Calculated properties

According to HSE06, Pb substituting for Ge in TiIrGe (space group P-62c) (1 in 12) has a substitutional energy of 1.60 eV.

According to r²SCAN, the (110) surface of HfCoNiGa (space group F-43m) (8.5 Å film) has a ⟨dNN⟩ of 2.541 Å, an extent of the slab's atomic coordinates along the surface normal of 6.556 Å and a minimum distance between any two atoms of 2.493 Å.

At the HSE06 level, the ZnTiO3 (110) surface (space group Cmc2_1, orthorhombic) (11.8 Å thick film) shows a theoretical energy band gap of 4.44 eV. Measurements on bulk ZnTiO3 (R-3) find a band gap of 3.06 eV.

According to r²SCAN, the neutral Zn self-interstitial (Zn_i) in La2Pd3Zn6 (space group P31m, trigonal) (periodic cell with 33 atoms) has a near-Fermi-level density of states (DOS, window half-width ≈ 0.4 eV) of 0.447 states/eV per atom.

According to PBEsol, a neutral Zn vacancy defect (Vac_Zn) (site 2 of 5) in MgZn5S5Te (space group P3m1, trigonal) (periodic cell with 48 atoms) has a theoretical energy gap between occupied and unoccupied states of 0.000 eV.

According to PET-OMat-S (machine-learned potential), Rb2ZnAsH (space group P2_1/m, monoclinic) has a formation enthalpy of -0.35 eV per atom.

According to PBEsol, CuCrO2 (space group Cmcm, orthorhombic) has a length of lattice vector a of 2.958 Å, a unit-cell parameter b of 4.923 Å and a cell length c of 11.49 Å.

At the optB88-vdW level, V3Cu (space group Cmmm, orthorhombic) shows a near-Fermi-level density of states (DOS, window half-width ≈ 0.2 eV) of 0.929 states/eV per atom and a ⟨vF⟩ of 3.242 10⁵ m/s.

According to AM05, a neutral As vacancy defect (Vac_As) in RbAsO2 (space group Pbcm, orthorhombic) (periodic cell with 32 atoms) has a total magnetic moment per cell of 1 μB and a maximum site-projected spin moment of 0.524 μB.

According to LDA, a (001) thin film of Ir2O2F3 (thickness: approx. 11 Å, indexing: ordered cell, substitution: Cl for outermost F) (remark: doubtful: the cells may be in different spin or electronic states, so their differences needn't come from the stated change) has a near-Fermi-level density of states (DOS, window half-width ≈ 0.2 eV) of 0.556 states/eV per atom.

According to r2SCAN+SOC, an Ag-for-Na substitution (Ag_Na) in NaHf2N3 (space group P-3m1, trigonal) (substituted fraction x = 1/4) has a substitutional energy of 2.41 eV.

According to r2SCAN+SOC, Mg4RhPd2Au (space group R-3m, rhombohedral) (remark: doubtful: it includes the strain energy of another functional's geometry) has a formation enthalpy of -0.64 eV per atom.

At the HSE06 level, InAlAsSb (space group P3m1, trigonal) shows a theoretical energy band gap of 0.65 eV.

According to r²SCAN, an Ir-for-Al substitution (Ir_Al) in zincblende AlP (substituted fraction x = 1/27) has a length of lattice vector a of 5.472 Å, a mean distance between the dopant and its 4 nearest neighbours of 2.300 Å and a ΔV/V (per-atom volumes) of -0.410 %.

According to LDA, a neutral Cr vacancy in HfWCr4 (space group F-43m) (24-atom cell) has a near-Fermi-level density of states (DOS, window half-width ≈ 0.4 eV) of 0.934 states/eV per atom.

According to PBEsol, MgZrRuRh (space group F-43m) has a near-Fermi-level density of states (DOS, window half-width ≈ 0.4 eV) of 0.562 states/eV per atom.

At the PBEsol level, Sc substituting for Ta (site 1 of 4) in Ta5Nb2MoC8 (space group C2/m) (1 in 10) shows a near-Fermi-level density of states (DOS, window half-width ≈ 0.4 eV) of 0.324 states/eV per atom.

At the r2SCAN-L level, Zr6RuSi2 (space group P-62m, hexagonal) shows a formation enthalpy of -0.55 eV per atom.

According to MACE-MPA-0 (machine-learned potential), the neutral Na self-interstitial (Na_i) in Na3LaCl6 (space group R-3, rhombohedral) (30-atom supercell, referenced to the pure elements) has a formation energy of -0.77 eV.

At the PBEsol level, Ir substituting for Si (site 2 of 2) in FeSi2 (space group Cmce) (1 in 16) shows a substitutional energy of 2.23 eV.

At the MS0 level, the Y3Sn7 (100) surface (space group Cmmm, orthorhombic) (8.7 Å thick film) shows a near-Fermi-level density of states (DOS, window half-width ≈ 0.2 eV) of 0.360 states/eV per atom.

According to MACE-MPA-0 (machine-learned potential), the (010) surface of MnZnF4 (space group P21/c) (4.8 Å film) (remark: not the ground state) has a surface energy γ of 0.46 J/m2.

According to LDA, the AlB2-type ScB2 (10-11) surface (4.3 Å thick film) has a near-Fermi-level density of states (DOS, window half-width ≈ 0.2 eV) of 0.690 states/eV per atom.

According to rVV10, SnPtS3Se (space group Cm, monoclinic) has a lowest optical-branch frequency at the BZ center (negative for an imaginary mode) of 48.12 cm^-1.

According to rVV10, an atomically thin sheet of TaPdTe2 (space group P2_1/c, monoclinic) (1L) has a formation enthalpy of -0.17 eV per atom.

According to r²SCAN, a Rh-for-Ir substitution (Rh_Ir) in D019 WIr3 (substituted fraction x = 1/18) has a length of lattice vector a of 5.507 Å, a cell length c of 4.394 Å, a mean distance between the dopant and its 12 nearest neighbours of 2.732 Å and a ΔV/V (per-atom volumes) of -0.153 %.

According to r2SCAN+SOC, the Sc6In2N (111) surface (space group Fm-3m, cubic) (20.6 Å thick film) (remark: doubtful: it includes the strain energy of another functional's geometry) has a surface energy γ of 1.29 J/m2.

According to LDA, a Te-for-I substitution (Te_I) in CuI (space group P-3m1, trigonal) (substituted fraction x = 1/18) (remark: doubtful) has a total magnetic moment per cell of 0.002 μB and a maximum site-projected spin moment of 0.000 μB.

According to HISS, the NbNiSi2 (100) surface (space group P4/nmm, tetragonal) (8.9 Å thick film) has a near-Fermi-level density of states (DOS, window half-width ≈ 0.2 eV) of 0.247 states/eV per atom, a degree of spin polarisation around EF of -20.72 % and a maximum site-projected spin moment of 0.747 μB.

According to TASK, Ag3VS3Se (space group R3m) (remark: doubtful) has a conduction-band effective mass of 4.14 m_e.

At the HSE06 level, a neutral He interstitial (He_i) in CdAl2Te4 (space group P-42m, tetragonal) (periodic cell with 28 atoms) shows a theoretical largest gap near EF of 2.223 eV and a theoretical energy gap between occupied and unoccupied states of 2.223 eV.

According to PBEsol, the (001) surface of CsAu2F7 (space group C2/c) (12.6 Å film) has an ionization energy of 7.75 eV.